Ca2C3 (010) surface (C2/m, no. 12) by r²SCAN+rVV10 -> ionization potential 3.2 eV
Cu3GdSr2O7 (Pmmm, no. 47) by DFT (r2SCAN) -> shear modulus 61 GPa, Young's modulus 159 GPa